DFT results

1T-VCl2
functional: hybrid DFT (HSE06)
computed direct gap Eg^dir: 4.33 eV

tetragonal KCeSe4 in P4/nbm, tetragonal
functional: DFT (r2SCAN)
computed direct gap Eg^dir: 0.74 eV

monoclinic Li5V3O8 in C2, monoclinic
functional: r2SCAN+U
computed direct gap Eg^dir: 0.86 eV

cubic KSbF6 in Fm-3m, cubic
functional: DFT-PBE
computed direct gap Eg^dir: 5.25 eV

cubic BeThF6 in Fm-3m, cubic
functional: r2SCAN0
computed direct gap Eg^dir: 10.30 eV
calculated density: 4.72 g/cm^3
formation energy with respect to competing phases: 231 meV/atom

trigonal CaBe2P2 in P-3m1, trigonal
functional: HSEsol
computed direct gap Eg^dir: 2.13 eV
calculated density: 2.54 g/cm^3
formation energy with respect to competing phases: -124 meV/atom

AgBiOI2 in P21/m
functional: hybrid DFT (HSE06)
computed direct gap Eg^dir: 1.39 eV

CaMoN2 in P63/mmc
functional: hybrid DFT (HSE06)
computed direct gap Eg^dir: 1.72 eV